Computed values

When W-site-doped 2H-WS2 (P63/mmc) with an atomic ratio Ta/(W + Ta) of 3.12% (5.7×10²⁰ cm⁻³) (neutral dopants periodically arranged in the layered bulk, cell fixed to the undoped r2SCAN+rVV10 one, spin-orbit interaction omitted) is calculated with HSE06 on r2SCAN+rVV10 geometries (remark: not checked against measurements), the energy of the conduction valley at 0.25 of the way from K to H relative to the band edge (undoped host) is 0.119 eV and the change on doping in the energy of the conduction valley at 0.25 of the way from K to H relative to the band edge is 0.014 eV.
We ran r2SCAN on an O atom (bonded to 3 In and 1 Ga; 3.48 Å from the defect) at interstitial H (charge -1; as a hydroxyl; nearest metals Ga at 2.6 Å, In at 2.6 Å, In at 2.6 Å, In at 2.7 Å and In at 3.2 Å) in a-InGaO (In:Ga = 1:1) (remark: such values missed their lab check; a learned potential made the glass; it may ionize in a larger cell; metals trap two of the electrons, and in HSE06 such forms are almost never as stable as charge +1) and found that its quadrupole coupling C_Q of ¹⁷O is 2.94 MHz and its field-gradient asymmetry η is 0.47.